Relaxed structures from a DFT study of interstitial H in amorphous In-Ti oxide (In:Ti = 5:1)

They can include metastable forms and reference structures, such as a clean host or a free molecule. Learned potentials proposed many of the starting structures, and made any amorphous part.

A periodic cell (HIn50O95Ti10, charge -1), relaxed in r2SCAN:
156
Lattice="12.6087 0 0 0 12.6087 0 0 0 12.6087" pbc="T T T"
In 4.724 3.683 0.08
O 10.713 0.157 0.315
In 11.938 2.096 0.3
In 2.738 0.664 0.375
O 0.04 4.196 0.356
O 6.721 7.185 0.393
O 1.084 9.819 0.419
O 6.724 3.766 0.71
O 11.416 6.973 0.729
In 12.336 11.383 0.776
In 3.086 9.949 0.901
O 6.51 0.441 0.989
O 0.739 0.657 1.003
In 8.709 0.081 1.166
O 1.86 6.917 1.222
Ti 9.348 9.351 1.194
O 3.964 2.052 1.269
O 4.529 5.605 1.371
In 7.991 6.071 1.528
O 8.203 10.683 1.508
O 8.647 2.155 1.598
O 11.04 9.961 1.591
In 1.618 4.689 1.668
O 5.373 9.798 1.867
O 9.932 5.178 2.018
O 3.127 11.924 2.011
In 5.235 11.925 2.112
O 9.001 7.847 2.318
O 11.439 2.202 2.36
In 6.65 2.437 2.368
Ti 11.329 6.574 2.694
H 9.489 12.492 2.92
O 1.666 2.981 2.988
In 9.864 3.321 2.973
O 12.535 8.105 3.007
O 2.902 9.388 3.006
O 12.567 5.352 3.052
Ti 4.779 5.526 3.109
O 6.696 5.889 3.127
O 0.302 11.205 3.05
O 5.035 3.676 3.237
In 2.076 7.481 3.267
O 5.537 0.959 3.394
In 3.589 2.139 3.399
In 0.246 1.262 3.506
O 2.734 5.395 3.451
Ti 11.84 9.741 3.549
Ti 5.044 9.237 3.637
O 4.466 7.452 3.789
O 7.876 3.296 3.906
In 2.325 11.225 3.873
O 10.047 9.955 4.088
O 4.68 11.08 4.115
O 2.165 0.708 4.325
O 10.539 6.852 4.318
O 6.72 8.993 4.326
In 8.81 8.163 4.446
In 1.134 4.399 4.631
In 9.659 12.007 4.663
In 7.139 4.972 4.94
O 11.607 0.233 4.958
O 8.224 0.918 5.067
O 12.485 2.727 5.111
O 10.019 3.781 5.108
In 5.566 0.119 5.28
O 5.129 5.306 5.317
O 2.15 7.398 5.333
O 12.473 9.607 5.301
O 4.34 1.881 5.557
Ti 8.643 2.552 5.657
O 8.399 6.309 5.789
In 4.138 7.082 6.035
O 4.315 9.274 6.037
O 1.909 11.251 6.038
O 0.116 5.554 6.106
In 10.57 5.665 6.109
O 2.224 3.462 6.189
O 6.873 11.559 6.303
In 2.544 0.926 6.44
In 4.289 3.763 6.445
O 8.574 8.803 6.447
In 6.625 9.496 6.423
In 12.359 11.432 6.434
In 0.536 7.829 6.506
Ti 11.791 2.126 6.62
O 7.333 3.468 6.581
O 10.051 11.465 6.69
O 9.932 1.904 6.919
O 4.183 12.092 6.895
Ti 3.153 10.244 7.081
O 0.29 0.751 7.237
O 11.187 7.731 7.16
O 5.973 7.599 7.329
O 3.474 5.583 7.383
In 1.374 4.681 7.747
In 10.062 9.533 7.681
O 1.974 8.935 7.751
In 8.045 6.749 7.862
O 12.187 3.325 7.992
In 9.229 0.237 8.072
O 9.858 5.487 8.099
O 11.961 10.309 8.229
In 5.939 11.973 8.214
O 2.525 1.646 8.336
O 7.32 1.001 8.391
O 5.026 3.34 8.422
O 0.807 6.629 8.52
O 6.773 10.056 8.549
In 7.114 3.188 8.68
O 4.055 10.29 8.738
O 6.789 5.455 9.102
O 9.239 8.109 9.121
In 5.262 8.622 9.094
In 4.394 5.296 9.244
In 11.194 6.859 9.154
O 1.339 11.687 9.29
In 0.786 1.109 9.406
O 10.787 1.05 9.399
O 9.32 11.156 9.438
O 3.673 7.336 9.517
O 2.477 4.185 9.556
Ti 1.89 7.82 9.569
O 4.903 0.078 9.838
In 3.918 2.052 9.781
In 10.77 3.24 9.772
Ti 0.186 10.246 9.875
O 8.644 3.237 9.992
O 12.316 8.37 10.301
In 8.141 9.622 10.284
In 3.163 11.446 10.296
O 1.933 9.487 10.386
O 11.6 5.208 10.472
O 6.61 8.107 10.534
O 0.071 2.51 10.763
In 10.165 12.391 10.935
O 2.474 0.975 10.957
In 1.072 4.462 11.081
O 5.471 2.331 11.189
In 6.978 6.141 11.155
O 1.66 6.693 11.165
O 11.936 11.174 11.164
O 4.963 5.392 11.252
O 6.675 10.729 11.434
In 6.214 0.193 11.513
O 8.31 0.719 11.646
O 10.343 3.108 12.011
In 8.26 2.931 12.086
O 9.142 9.079 12.063
O 8.63 5.333 12.152
O 3.889 11.516 12.234
O 4.08 8.55 12.337
In 3.492 6.57 12.382
O 2.713 4.384 12.489
In 10.738 5.17 12.476
In 0.413 7.939 12.464
In 6.122 9.086 12.574

A periodic cell (HIn50O95Ti10, charge -1), relaxed in HSE06:
156
Lattice="12.6087 0 0 0 12.6087 0 0 0 12.6087" pbc="T T T"
In 4.699 3.647 0.074
O 10.7 0.153 0.303
In 11.926 2.08 0.321
In 2.725 0.638 0.354
O 0.033 4.182 0.357
O 6.716 7.193 0.374
O 1.061 9.796 0.393
O 6.686 3.693 0.696
O 11.422 6.949 0.737
In 12.313 11.361 0.761
O 0.726 0.619 0.919
In 3.048 9.938 0.9
O 6.496 0.412 1.001
In 8.715 0.097 1.179
O 1.843 6.896 1.226
Ti 9.343 9.371 1.181
O 3.904 2.04 1.267
O 4.525 5.591 1.376
In 7.993 6.121 1.533
O 8.244 10.712 1.513
O 8.635 2.155 1.614
O 11.043 9.933 1.587
In 1.603 4.68 1.674
O 5.386 9.796 1.87
O 9.924 5.193 2.021
O 3.125 11.907 2.001
In 5.219 11.916 2.122
O 8.956 7.892 2.312
O 11.437 2.202 2.381
In 6.644 2.437 2.39
Ti 11.345 6.563 2.693
H 9.545 12.499 2.913
O 1.647 2.993 3.023
In 9.846 3.332 2.954
O 12.54 8.082 3.02
O 2.904 9.374 2.997
O 0.321 11.138 3.02
O 12.559 5.342 3.062
Ti 4.78 5.503 3.096
O 6.69 5.845 3.105
O 5.008 3.66 3.218
In 2.086 7.472 3.262
O 5.526 0.95 3.402
In 3.57 2.135 3.391
O 2.73 5.391 3.437
Ti 11.86 9.723 3.548
In 0.235 1.332 3.582
Ti 5.042 9.225 3.616
O 4.482 7.443 3.778
O 7.865 3.294 3.919
In 2.307 11.219 3.856
O 10.084 9.967 4.09
O 4.653 11.059 4.106
O 2.157 0.702 4.322
O 10.521 6.867 4.285
O 6.699 9.004 4.321
In 8.818 8.202 4.433
In 1.131 4.427 4.648
In 9.726 12.016 4.654
In 7.153 4.981 4.939
O 11.677 0.185 4.95
O 8.359 0.952 5.073
O 10.008 3.832 5.07
O 12.476 2.75 5.186
In 5.492 0.087 5.271
O 5.136 5.28 5.307
O 2.157 7.369 5.326
O 12.497 9.612 5.295
O 4.306 1.882 5.558
Ti 8.702 2.582 5.655
O 8.383 6.346 5.777
In 4.153 7.067 6.015
O 1.932 11.255 6.041
O 0.097 5.573 6.108
In 10.559 5.708 6.085
O 4.316 9.254 6.052
O 2.219 3.525 6.202
O 6.852 11.581 6.267
In 2.552 0.887 6.444
O 8.589 8.86 6.408
In 6.638 9.513 6.407
In 4.277 3.762 6.455
In 0.548 7.842 6.493
In 12.385 11.424 6.451
O 7.395 3.49 6.586
Ti 11.84 2.148 6.711
O 10.08 11.487 6.699
O 9.992 1.952 6.931
O 4.193 12.083 6.915
Ti 3.161 10.216 7.078
O 11.205 7.761 7.156
O 0.315 0.749 7.277
O 6.001 7.611 7.31
O 3.513 5.595 7.388
In 1.373 4.723 7.747
O 1.977 8.938 7.724
In 10.068 9.547 7.669
In 8.045 6.759 7.858
O 12.218 3.342 8.049
In 9.25 0.263 8.059
O 9.86 5.541 8.065
O 11.964 10.319 8.247
In 5.984 11.99 8.194
O 2.578 1.646 8.321
O 7.343 1.023 8.363
O 5.048 3.353 8.427
O 0.808 6.653 8.514
O 6.756 10.064 8.528
In 7.148 3.224 8.66
O 4.033 10.262 8.729
O 6.81 5.471 9.11
In 11.198 6.866 9.137
O 9.224 8.139 9.091
In 5.267 8.608 9.056
In 4.361 5.286 9.263
In 0.874 1.138 9.441
O 10.734 1.066 9.42
O 9.279 11.179 9.438
O 1.312 11.706 9.383
O 2.432 4.23 9.546
O 3.667 7.343 9.508
Ti 1.891 7.813 9.575
In 4.001 1.988 9.748
O 4.945 0.027 9.84
In 10.771 3.215 9.822
Ti 0.162 10.236 9.893
O 8.641 3.255 10.01
O 12.3 8.359 10.303
In 8.128 9.624 10.279
In 3.171 11.419 10.277
O 1.908 9.471 10.356
O 11.575 5.204 10.477
O 6.591 8.11 10.518
O 0.07 2.494 10.777
O 2.536 1.006 10.94
In 10.143 12.384 10.933
In 1.06 4.452 11.09
O 5.461 2.292 11.202
In 6.962 6.144 11.154
O 1.659 6.701 11.164
O 11.874 11.12 11.166
O 4.952 5.379 11.253
O 6.664 10.712 11.449
In 6.233 0.175 11.53
O 8.301 0.725 11.666
O 10.333 3.106 12.042
In 8.247 2.926 12.094
O 9.121 9.092 12.064
O 8.603 5.333 12.18
O 3.821 11.479 12.218
In 3.477 6.547 12.4
O 4.052 8.523 12.38
O 2.701 4.386 12.498
In 10.719 5.164 12.479
In 0.404 7.918 12.461
In 6.078 9.072 12.557

A periodic cell (HIn50O95Ti10, charge +1), relaxed in r2SCAN:
156
Lattice="12.6087 0 0 0 12.6087 0 0 0 12.6087" pbc="T T T"
In 4.734 3.656 0.045
O 8.519 9.737 0.06
In 11.928 2.089 0.319
O 6.656 7.141 0.334
O 1.044 9.761 0.339
O 10.661 0.134 0.361
In 2.698 0.667 0.373
O 0.026 4.166 0.351
O 6.763 3.662 0.705
O 11.411 6.936 0.744
In 3.033 9.946 0.84
In 12.313 11.317 0.75
O 6.493 0.296 0.871
In 8.625 0.113 1.034
O 0.691 0.607 1.012
O 3.996 2.022 1.242
O 1.861 6.865 1.212
O 4.534 5.513 1.358
In 7.972 6.147 1.513
O 10.984 9.946 1.638
In 1.63 4.641 1.66
Ti 9.199 9.681 1.748
O 5.581 9.793 1.868
O 8.617 1.926 2
O 9.883 5.213 2.006
O 3.15 11.919 1.996
In 5.238 11.902 2.093
O 11.447 2.213 2.371
In 6.631 2.516 2.446
O 8.827 7.958 2.375
O 8.547 11.292 2.546
Ti 11.381 6.569 2.699
O 2.989 9.343 2.922
O 0.46 11.034 2.919
O 1.646 2.924 2.961
In 9.918 3.382 2.96
O 12.55 5.287 3.038
O 12.551 8.089 3.037
Ti 4.753 5.502 3.105
O 6.681 5.849 3.111
In 2.112 7.453 3.25
O 5.016 3.644 3.302
O 5.593 0.937 3.358
In 3.557 2.087 3.36
In 0.141 1.051 3.473
H 8.596 1.247 3.546
O 2.723 5.352 3.461
Ti 5.094 9.183 3.571
Ti 11.893 9.746 3.587
O 4.477 7.411 3.748
O 7.943 3.412 3.949
In 2.394 11.164 3.857
O 10.014 9.732 4.061
O 4.69 11.025 4.075
O 2.108 0.642 4.285
O 10.519 6.763 4.298
O 6.725 8.888 4.351
O 8.674 1.042 4.517
In 8.781 8.009 4.534
In 1.067 4.265 4.597
O 11.46 12.306 4.59
In 9.315 11.636 4.704
In 7.096 5.013 4.974
O 12.422 2.525 5.076
In 5.573 0.046 5.216
O 10.115 3.833 5.208
O 5.104 5.309 5.336
O 2.182 7.45 5.312
O 12.507 9.556 5.314
O 4.298 1.834 5.5
Ti 8.785 2.668 5.613
O 8.405 6.271 5.846
O 7.232 11.573 5.831
In 4.145 7.098 6.047
O 4.357 9.271 6.034
O 0.139 5.515 6.079
O 1.936 11.264 6.066
O 2.155 3.391 6.194
In 10.603 5.744 6.187
In 2.516 0.894 6.381
In 4.216 3.736 6.375
In 6.66 9.563 6.367
In 12.284 11.399 6.375
In 0.567 7.797 6.505
O 8.573 8.745 6.529
O 7.44 3.442 6.565
Ti 11.759 2.17 6.677
O 10.027 11.392 6.727
O 9.909 1.75 6.809
O 4.334 12.046 6.817
Ti 3.16 10.201 7.066
O 0.156 0.714 7.173
O 11.208 7.709 7.175
O 3.433 5.571 7.359
O 5.993 7.639 7.351
In 1.383 4.699 7.731
O 2.037 8.883 7.719
In 10.075 9.497 7.746
In 8.031 6.817 7.908
O 12.158 3.37 8.009
In 9.227 0.183 8.092
O 9.838 5.554 8.162
O 11.985 10.266 8.235
In 5.883 12.025 8.242
O 7.304 0.965 8.275
O 2.476 1.513 8.301
O 4.995 3.329 8.335
O 6.789 10.174 8.417
O 0.809 6.629 8.525
In 7.066 3.169 8.633
O 4.042 10.337 8.728
O 6.761 5.44 9.074
In 5.296 8.706 9.085
In 4.424 5.309 9.192
In 11.21 6.861 9.208
O 9.254 8.186 9.255
In 0.735 1.093 9.406
O 10.775 1.07 9.363
O 1.263 11.688 9.353
O 2.489 4.123 9.534
O 3.739 7.356 9.491
O 9.332 11.18 9.52
Ti 1.954 7.796 9.556
In 3.824 2.144 9.747
O 4.803 0.175 9.799
In 10.762 3.262 9.796
O 8.644 3.22 9.893
Ti 0.148 10.207 9.906
O 1.915 9.456 10.331
In 3.116 11.494 10.261
O 12.247 8.356 10.371
In 8.114 9.73 10.352
O 11.601 5.187 10.504
O 6.685 8.14 10.483
O 0.011 2.497 10.766
O 2.433 1.065 10.964
In 10.197 12.461 10.951
O 5.522 2.397 11.086
In 1.082 4.43 11.081
In 6.951 6.142 11.112
O 1.699 6.665 11.134
O 4.946 5.374 11.223
O 6.438 10.749 11.206
O 11.878 11.159 11.185
In 6.138 0.236 11.438
O 8.278 0.778 11.585
In 8.176 2.986 11.933
O 10.257 3.069 12.08
O 8.605 5.33 12.113
O 3.782 11.522 12.196
In 3.52 6.555 12.393
In 0.413 7.86 12.445
O 4.107 8.542 12.365
O 2.71 4.342 12.472
In 10.714 5.141 12.496
In 6.165 9.098 12.54

A periodic cell (HIn50O95Ti10, charge +1), relaxed in HSE06:
156
Lattice="12.6087 0 0 0 12.6087 0 0 0 12.6087" pbc="T T T"
In 4.71 3.625 0.046
O 8.536 9.773 0.117
O 10.65 0.112 0.32
In 2.681 0.635 0.342
In 11.915 2.063 0.321
O 0.026 4.143 0.343
O 6.692 7.164 0.34
O 1.028 9.739 0.332
O 6.73 3.572 0.683
In 12.295 11.295 0.738
O 11.425 6.89 0.751
In 3.01 9.923 0.818
O 6.483 0.247 0.866
In 8.616 0.122 1.012
O 0.68 0.578 0.964
O 3.933 2.001 1.241
O 1.865 6.847 1.206
O 4.548 5.52 1.359
In 7.997 6.2 1.53
O 11.025 9.858 1.6
In 1.614 4.641 1.657
Ti 9.239 9.698 1.75
O 5.602 9.81 1.89
O 8.591 1.901 2.027
O 9.877 5.205 2.02
O 3.118 11.881 1.966
In 5.192 11.906 2.08
O 11.42 2.201 2.369
O 8.792 8.004 2.403
In 6.611 2.492 2.453
O 8.71 11.355 2.555
Ti 11.384 6.504 2.695
In 9.873 3.362 2.938
O 2.999 9.33 2.906
O 0.43 10.934 2.922
O 1.632 2.942 2.997
O 12.533 5.232 3.046
O -0.001 7.981 3.019
Ti 4.779 5.489 3.085
O 6.698 5.801 3.091
In 2.168 7.437 3.237
O 4.997 3.636 3.261
O 5.551 0.92 3.361
In 3.546 2.101 3.358
O 2.732 5.345 3.431
In 0.213 1.239 3.516
Ti 11.951 9.607 3.544
H 8.524 1.199 3.625
Ti 5.091 9.197 3.563
O 4.517 7.409 3.742
In 2.348 11.153 3.827
O 7.894 3.355 3.977
O 10.097 9.747 4.03
O 4.637 11.017 4.068
O 2.133 0.641 4.283
O 10.521 6.802 4.268
O 6.705 8.971 4.375
In 8.787 8.076 4.538
In 9.663 11.74 4.549
O 8.668 0.988 4.578
In 1.097 4.348 4.627
O 11.628 12.485 4.661
In 7.124 5.018 4.97
O 12.434 2.628 5.143
O 10.058 3.878 5.146
In 5.404 0.04 5.22
O 5.125 5.282 5.325
O 2.196 7.391 5.302
O 12.5 9.53 5.292
O 4.257 1.86 5.508
Ti 8.803 2.684 5.616
O 8.39 6.327 5.823
In 4.163 7.08 6.034
O 1.907 11.212 6.017
O 0.118 5.547 6.096
O 4.33 9.257 6.064
O 2.166 3.476 6.199
In 10.593 5.78 6.155
O 6.891 11.667 6.195
In 2.501 0.862 6.402
In 4.219 3.748 6.404
In 6.631 9.562 6.408
In 12.347 11.377 6.377
In 0.582 7.79 6.492
O 8.569 8.821 6.492
O 7.513 3.482 6.59
O 10.034 11.423 6.645
Ti 11.814 2.151 6.715
O 9.96 1.788 6.789
O 4.166 12.065 6.87
Ti 3.142 10.192 7.064
O 0.221 0.704 7.185
O 11.222 7.738 7.167
O 6.002 7.636 7.349
O 3.477 5.582 7.378
In 1.388 4.711 7.75
O 1.993 8.884 7.718
In 10.083 9.517 7.708
In 8.028 6.821 7.908
In 9.236 0.202 8.041
O 12.175 3.351 8.034
O 9.838 5.601 8.117
In 5.932 12.05 8.143
O 11.964 10.311 8.234
O 7.351 1.013 8.345
O 2.483 1.594 8.286
O 5.029 3.341 8.347
O 0.807 6.621 8.529
O 6.735 10.141 8.481
In 7.108 3.192 8.636
O 4.008 10.279 8.716
O 6.774 5.46 9.097
In 5.269 8.666 9.086
In 4.414 5.298 9.221
In 11.216 6.86 9.179
O 9.224 8.213 9.203
In 0.805 1.106 9.433
O 10.737 1.071 9.357
O 1.27 11.694 9.382
O 2.475 4.152 9.543
O 3.708 7.343 9.506
O 9.305 11.191 9.469
Ti 1.932 7.794 9.556
In 3.881 2.093 9.715
O 4.855 0.124 9.751
In 10.775 3.226 9.817
O 8.661 3.284 9.921
Ti 0.144 10.206 9.894
In 3.149 11.471 10.225
O 12.239 8.351 10.343
O 1.889 9.442 10.321
In 8.048 9.744 10.258
O 11.581 5.173 10.495
O 6.659 8.137 10.498
O 0.013 2.472 10.777
O 2.478 1.062 10.938
In 10.181 12.431 10.917
O 5.471 2.351 11.104
In 1.082 4.423 11.088
In 6.947 6.149 11.132
O 1.684 6.672 11.141
O 4.95 5.365 11.238
O 11.861 11.125 11.164
O 6.473 10.748 11.261
In 6.159 0.225 11.418
O 8.273 0.789 11.586
In 8.181 2.988 11.935
O 10.254 3.062 12.107
O 8.589 5.328 12.155
O 3.738 11.493 12.17
In 3.512 6.545 12.396
In 0.403 7.845 12.446
O 4.125 8.521 12.408
O 2.707 4.347 12.486
In 10.707 5.125 12.482
In 6.18 9.106 12.559

A periodic cell (HIn50O95Ti10, charge +1), relaxed in r2SCAN:
156
Lattice="12.6087 0 0 0 12.6087 0 0 0 12.6087" pbc="T T T"
In 4.677 3.674 0.082
O 8.578 9.705 0.076
O 10.642 0.182 0.286
In 11.919 2.118 0.312
In 2.688 0.654 0.397
O 0.018 4.196 0.394
O 6.64 7.132 0.383
O 1.049 9.798 0.53
In 12.222 11.375 0.624
O 6.671 3.755 0.708
O 11.41 6.977 0.776
In 3.123 9.966 0.828
O 6.486 0.403 0.92
In 8.633 0.213 1.049
O 0.666 0.586 1.07
O 3.919 2.043 1.281
O 1.855 6.92 1.257
O 4.495 5.585 1.416
O 8.619 2.197 1.609
In 7.96 6.141 1.553
In 1.616 4.69 1.698
Ti 9.222 9.693 1.749
O 11.017 10.024 1.68
O 5.598 9.821 1.881
O 9.89 5.226 2.035
O 3.171 11.9 2.015
In 5.266 11.932 2.121
H 0.959 10.155 2.171
O 11.377 2.165 2.358
In 6.642 2.484 2.406
O 8.817 7.979 2.394
O 8.598 11.357 2.509
Ti 11.329 6.542 2.729
O 3.034 9.343 2.926
O 0.651 10.762 2.897
O 1.624 2.948 2.99
In 9.866 3.358 2.971
O 12.533 5.298 3.076
Ti 4.774 5.514 3.147
O 12.509 8.085 3.083
O 6.692 5.889 3.178
O 5.028 3.663 3.291
In 2.126 7.469 3.299
O 5.555 0.961 3.397
In 0.216 1.182 3.435
In 3.558 2.131 3.393
O 2.704 5.37 3.504
Ti 5.099 9.193 3.58
Ti 11.809 9.671 3.678
O 4.488 7.432 3.824
O 7.906 3.361 3.896
In 2.507 11.181 3.94
O 9.955 9.734 4.062
O 4.721 11.036 4.118
O 2.121 0.648 4.299
O 10.478 6.782 4.329
O 6.715 8.96 4.404
O 11.638 12.148 4.371
In 9.514 11.783 4.514
In 1.06 4.308 4.639
In 8.709 7.999 4.559
O 8.517 0.951 4.713
In 7.093 4.931 5.002
O 12.41 2.546 5.074
O 10.06 3.782 5.163
In 5.482 0.113 5.28
O 5.098 5.303 5.365
O 2.162 7.477 5.362
O 12.403 9.511 5.377
O 4.252 1.871 5.533
Ti 8.711 2.523 5.571
O 8.358 6.253 5.873
O 1.855 11.218 6.035
O 0.099 5.516 6.121
In 4.138 7.1 6.084
O 4.287 9.296 6.112
O 2.141 3.417 6.22
In 10.546 5.683 6.185
O 6.898 11.639 6.266
In 2.454 0.929 6.426
In 4.215 3.752 6.435
In 12.287 11.408 6.365
O 7.345 3.336 6.534
In 6.587 9.546 6.454
In 0.536 7.767 6.564
O 8.515 8.75 6.551
O 10.028 11.431 6.603
Ti 11.75 2.239 6.698
O 9.935 1.829 6.869
O 4.13 12.091 6.875
O 0.125 0.735 7.119
Ti 3.1 10.238 7.125
O 11.163 7.695 7.194
O 3.422 5.577 7.397
O 5.94 7.632 7.391
In 10.046 9.512 7.703
In 1.377 4.697 7.783
O 1.915 8.937 7.818
In 8.008 6.806 7.938
In 9.209 0.19 8.006
O 12.166 3.396 8.059
O 9.816 5.523 8.179
O 11.923 10.307 8.209
In 5.885 12.025 8.202
O 2.374 1.609 8.334
O 7.327 0.979 8.404
O 4.985 3.327 8.39
O 6.733 10.122 8.538
In 7.082 3.159 8.64
O 0.797 6.628 8.562
O 4.008 10.313 8.767
O 6.743 5.448 9.104
In 4.406 5.307 9.235
In 11.178 6.873 9.213
O 9.243 8.189 9.249
In 5.248 8.678 9.159
O 10.802 1.082 9.347
O 1.272 11.685 9.258
In 0.658 1.083 9.425
O 9.319 11.177 9.435
O 3.673 7.356 9.529
O 2.482 4.149 9.589
Ti 1.898 7.839 9.601
O 4.798 0.163 9.771
In 3.773 2.122 9.769
In 10.722 3.293 9.817
Ti 0.149 10.234 9.845
O 8.6 3.264 9.979
In 8.075 9.742 10.3
In 3.101 11.511 10.268
O 12.274 8.383 10.351
O 1.889 9.508 10.438
O 11.594 5.226 10.522
O 6.678 8.125 10.532
O 0.016 2.518 10.8
In 10.114 12.483 10.888
O 2.368 0.98 10.978
In 1.057 4.463 11.11
O 11.865 11.19 11.121
O 5.366 2.347 11.169
In 6.941 6.119 11.158
O 1.667 6.699 11.189
O 4.926 5.394 11.258
O 6.497 10.776 11.309
In 6.11 0.254 11.45
O 8.249 0.772 11.582
O 10.298 3.121 12.033
In 8.21 3.01 12.069
O 8.611 5.356 12.171
O 3.828 11.555 12.2
O 4.141 8.556 12.347
In 3.507 6.582 12.416
O 2.683 4.391 12.513
In 10.718 5.181 12.512
In 0.415 7.904 12.483
In 6.218 9.089 12.568

A periodic cell (HIn50O95Ti10, charge +1), relaxed in HSE06:
156
Lattice="12.6087 0 0 0 12.6087 0 0 0 12.6087" pbc="T T T"
In 4.654 3.644 0.074
O 8.558 9.766 0.172
O 10.616 0.177 0.276
In 11.908 2.106 0.334
In 2.662 0.628 0.377
O 0.017 4.184 0.39
O 6.687 7.17 0.364
O 1.021 9.778 0.531
In 12.187 11.361 0.61
O 6.635 3.677 0.685
O 11.416 6.95 0.785
In 3.088 9.944 0.819
O 6.474 0.334 0.904
O 0.646 0.557 1.005
In 8.613 0.206 1.05
O 3.861 2.026 1.272
O 1.847 6.911 1.254
O 4.506 5.593 1.41
O 8.598 2.182 1.62
In 7.982 6.199 1.562
In 1.601 4.683 1.701
O 11.021 10.028 1.711
Ti 9.222 9.73 1.798
O 5.601 9.821 1.889
O 9.888 5.228 2.043
O 3.155 11.877 1.998
In 5.233 11.925 2.115
H 0.934 10.152 2.164
O 11.378 2.171 2.378
In 6.632 2.495 2.423
O 8.804 8.011 2.425
O 8.646 11.403 2.552
Ti 11.332 6.517 2.732
O 3.035 9.331 2.92
O 0.643 10.731 2.914
O 1.607 2.956 3.022
In 9.836 3.35 2.953
O 12.531 5.292 3.087
Ti 4.78 5.503 3.122
O 6.692 5.845 3.143
O 12.507 8.057 3.088
O 4.996 3.654 3.257
In 2.145 7.457 3.287
O 5.546 0.954 3.38
In 3.541 2.13 3.38
In 0.2 1.235 3.508
O 2.705 5.365 3.478
Ti 5.093 9.188 3.562
Ti 11.824 9.627 3.676
O 4.502 7.423 3.804
O 7.885 3.347 3.909
In 2.491 11.177 3.922
O 9.987 9.753 4.082
O 4.694 11.024 4.104
O 2.121 0.645 4.3
O 10.481 6.796 4.314
O 6.691 8.966 4.397
O 11.68 12.21 4.423
In 9.579 11.816 4.521
In 8.721 8.032 4.567
O 8.619 0.99 4.749
In 1.071 4.334 4.656
In 7.11 4.945 4.989
O 12.414 2.582 5.144
O 10.038 3.83 5.115
In 5.451 0.095 5.252
O 5.109 5.282 5.347
O 2.168 7.434 5.347
O 12.419 9.517 5.369
O 4.248 1.872 5.525
Ti 8.759 2.561 5.582
O 8.347 6.29 5.853
O 1.877 11.211 6.036
O 0.093 5.519 6.132
In 4.151 7.081 6.062
O 4.283 9.272 6.117
O 2.16 3.462 6.229
In 10.547 5.706 6.161
O 6.873 11.649 6.235
In 2.487 0.895 6.422
In 4.225 3.751 6.439
In 6.583 9.558 6.434
In 12.31 11.4 6.376
O 7.402 3.382 6.543
O 8.518 8.795 6.53
In 0.553 7.764 6.551
O 10.054 11.451 6.616
Ti 11.804 2.221 6.763
O 9.982 1.894 6.898
O 4.146 12.081 6.872
Ti 3.104 10.208 7.115
O 0.156 0.714 7.153
O 11.187 7.713 7.189
O 3.462 5.581 7.405
O 5.955 7.64 7.376
In 10.063 9.514 7.681
In 1.394 4.71 7.788
O 1.925 8.918 7.788
In 8.005 6.82 7.923
In 9.245 0.226 8.001
O 12.212 3.377 8.107
O 9.812 5.574 8.14
O 11.928 10.306 8.226
In 5.914 12.065 8.166
O 2.416 1.582 8.321
O 7.356 1.005 8.362
O 5.015 3.336 8.388
O 6.679 10.139 8.507
In 7.12 3.188 8.624
O 0.803 6.625 8.56
O 3.965 10.29 8.76
O 6.759 5.468 9.115
In 5.226 8.665 9.124
In 4.408 5.3 9.248
In 11.186 6.862 9.192
O 9.215 8.219 9.209
O 10.777 1.082 9.376
O 9.277 11.206 9.424
O 1.223 11.697 9.369
In 0.719 1.108 9.455
O 3.661 7.352 9.528
O 2.476 4.152 9.588
Ti 1.893 7.824 9.6
In 3.815 2.101 9.745
O 4.829 0.134 9.761
In 10.736 3.255 9.859
Ti 0.114 10.213 9.87
O 8.61 3.276 9.99
In 8.019 9.756 10.214
In 3.103 11.511 10.245
O 12.246 8.357 10.351
O 1.849 9.478 10.411
O 11.577 5.21 10.519
O 6.649 8.139 10.512
O 0.02 2.502 10.822
In 10.087 12.464 10.892
O 2.414 1.008 10.962
In 1.06 4.448 11.117
O 11.785 11.113 11.137
O 5.342 2.321 11.171
In 6.937 6.137 11.162
O 1.664 6.7 11.188
O 4.928 5.393 11.261
O 6.511 10.772 11.304
In 6.125 0.251 11.442
O 8.237 0.784 11.59
In 8.207 3.008 12.074
O 10.294 3.119 12.061
O 8.592 5.351 12.197
O 3.757 11.519 12.181
In 3.501 6.572 12.422
O 4.143 8.539 12.386
O 2.68 4.401 12.524
In 10.71 5.175 12.509
In 0.407 7.884 12.482
In 6.216 9.109 12.565
